We ran r2SCAN meta-GGA on P on N's site at the I1 stacking fault on (0001) in hexagonal aluminum nitride [P6_3mc, no. 186] (defect charge of 0) and found that its Q_Bader(P), site nearest the fault plane is -2.36 e, its shortest interatomic distance from P at the site adjacent to the fault plane (closest site) is 2.186 Å, its Bader charge on P in the bulk-like region far from the fault is -2.37 e, its nearest-neighbor distance of P far from the fault is 2.181 Å and its ΔV_rel at a site remote from the fault plane is 15.4 Å^3.

We ran ωB97X-D3(BJ) on the transition state of the gas-phase silylation SiCl4 + Si2H6 → SiH3SiCl3 + SiH3Cl (singlet path) and found that its magnitude of the imaginary wavenumber is 277 cm⁻¹, its Si–Si distance (additional bond between the reactants) is 2.81 Å, its Mayer bond order for the extra Si-Si bond linking the two reactants is 0.29 and its overall charge on the first reactant's atoms by Hirshfeld (stockholder) partitioning is -0.16 e.

When the etch step (*O)3SiCl + H2O(g) → (*O)3Si(OH) + HCl(g) (H2O replacing Cl) on SiO2(101) surface in the α-cristobalite phase with a silanol number of 4.9 OH/nm² (single silanols) (A_cell = 1.63 nm²) is calculated with r²SCAN+rVV10 (remark: not checked against measurements), the ΔE_ads prior to reaction (< 0 when bound) is -0.75 eV, the E(separated products) − E(separated reactants) is -0.21 eV, the E(adsorbed products) − E(separated reactants) is -0.65 eV and the desorption energy E_des of the volatile product is 0.44 eV.

We ran PBE0-D3(BJ) on r²SCAN+rVV10 geometries on the reaction Zr-O + H2 → Zr-H + H-O of one molecule with one Zr-O bond in ZrO2 in non-crystalline form (one bond chosen as representative, 2.12 Å long, coordination 7 O at the attacked Zr and 3 Zr at the leaving O, angles to the bond at that O 107° and 108°) (remark: not checked against measurements; a learned potential made the glass; the search is unsure in glasses with a metal) and found that its E(pre-reaction complex) − E(empty glass) − E(free molecule) is 1.07 eV.

When SiBr4 on mono-Cl-terminated Si(100)-(2×1), both dimer atoms carrying one Cl each (non-dissociative adsorption, θ = 0.85 nm⁻²) is calculated with ωB97M-V//r²SCAN+rVV10 (remark: not checked against measurements), the adsorption energy E_ads (negative = exothermic) is -0.39 eV.

When the dissociation of adsorbed ScHI2 into adsorbed ScI2 and H on the Al/Sc-terminated Al3Sc(111) surface is calculated with r²SCAN+rVV10//rev-vdW-DF2 (remark: the same calculation in rev-vdW-DF2 missed its lab check), the forward barrier E_a,fwd, referenced to the adsorbed reactant is 0.19 eV.

When the decomposition of surface-bound CH2CHC to surface-bound CHCHC and hydrogen adatom on Rh(211) is calculated with r²SCAN+rVV10//rev-vdW-DF2 (remark: the same calculation in rev-vdW-DF2 missed its lab check; the slab's lower magnetic state isn't used), the forward barrier E_a,fwd, referenced to the adsorbed reactant is 0.30 eV.

When monoclinic scandium rhenium oxide (ScRe2O6) [P2_1/c, no. 14] (r2SCAN-optimized geometry with lattice parameters b < c < a) is calculated with HSE06 hybrid DFT, the ρ×λ figure of merit (constant mean free path, from the isotropic average of the conductivity tensor) is 27.7 ×10⁻¹⁶ Ω m².

We ran a collision-limit estimate on ωB97M-V//PBE0-D3(BJ) on the gas-phase reaction Ag(iPrCp) → Ag + iPrCp (remark: not checked against measurements) and found that its upper bound on log10(k∞/s⁻¹) at 200 °C is 1.1, its upper bound on log10(k∞/s⁻¹) at 300 °C is 3.9 and its upper bound on log10(k∞/s⁻¹) at 400 °C is 5.8.

When Sn-doped polar orthorhombic ZrO2 (Pca2₁) with Sn on 6.25% of cation sites (mechanically free, single SQS configuration Zr30Sn2O64, uniform polarization flip, spacer layers turn polar and polar layers turn into spacers) is calculated with r2SCAN meta-GGA (remark: the same calculation in r2SCAN+rVV10 missed its lab check; another path to the same state is lower; real films switch at far lower fields), the intrinsic coercive field from the maximum slope of the switching path, forward is 10.5 MV/cm and the backward-switching intrinsic E_c, from the steepest gradient of the energy–polarization path is 10.5 MV/cm.

When the reaction O-H* + O-SiH2Cl* → (O)2SiH2* + HCl (later ligand exchange; following O-H* + SiH2Cl2 → O-SiH2Cl* + HCl; the grafted Si is bonded to one O of the surface) on amorphous InGaZnO4 with 6.9 OH per nm² (1.16 nm² cell) is calculated with HSE06-D3(BJ)//r²SCAN+rVV10 (remark: r2SCAN+rVV10 missed its lab check on barriers; may be largely strain; one patch of a glass that a learned potential made), the ΔE‡ is 0.64 eV, the E_a,rev (from an intermediate) is 0.74 eV and the overall activation energy, largest rise from any state to a later one, with desorption included is 0.65 eV.

When H loss from cyclo[CH2CH2CH2CH2CH2]* to the surface, giving cyclo[CH2CH2CH2CH2CH]* + H*, on Al/Co-terminated CoAl(110) is calculated with harmonic transition-state theory on rev-vdW-DF2 (remark: this method missed its lab check on barriers), the log10 of the forward rate constant in s⁻¹ at 200 °C is 7.0, the log10 of the forward rate constant in s⁻¹ at 300 °C is 8.0, the log10 of the forward rate constant in s⁻¹ at 400 °C is 8.8, the log10 k_b (s⁻¹ per site, unit coverages) at 300 °C is 6.7 and the log10 of the reactive sticking coefficient at 300 °C is -3.7.

We ran r2SCAN meta-GGA on wurtzite ZnO containing 4.17 at.% beryllium relative to total cations (fully relaxed, single Zn46Be2O48 SQS) (remark: not checked against measurements) and found that its lattice constant a is 3.211 Å and its c-axis lattice constant is 5.177 Å.

When a gallium–phosphorus divacancy in zinc-blende gallium(III) phosphide [F-43m, no. 216] (charge +2, spin 1, about Cs symmetry, nucleus: Ga with 4 P at 2.35 to 2.37 Å, 4.43 Å from the atom with the most spin, mean of 2 alike) is calculated with HSE06 hybrid DFT (remark: the isotropic part lacks core polarization), the A_iso(⁶⁹Ga) is -21.8 MHz and the ⁶⁹Ga anisotropic hyperfine parameter b (A∥ = a + 2b) is 0.81 MHz.

When 1,3-diisopropylimidazol-2-ylidene adsorbed on clean (110) facet of Mo (in-plane cell area 1.12 nm²) is calculated with rev-vdW-DF2//r²SCAN+rVV10 (remark: this method missed its lab check on desorption), the molecular E_ads, negative for exothermic adsorption is -3.52 eV.

We ran DFT-LDA on (Sr, F) co-doped rutile TiO2 with 1 Sr replacing Ti and 2 F replacing O in 8 formula units (single-domain Imm2 phase, lowest-energy configuration sampled, clamped at its stress-free lattice, 0 K, parent rutile axes ordered a ≤ b) (remark: the same calculation in r2SCAN+rVV10 missed its lab check; a very soft mode makes the permittivity uncertain along one axis; undoped rutile TiO2 comes out much too soft) and found that its average total (electronic + ionic) dielectric constant is 32.1, its static dielectric constant ε_0 in the a direction is 33.8, its static dielectric tensor component ε_bb is 33.8 and its c-axis static κ is 28.8.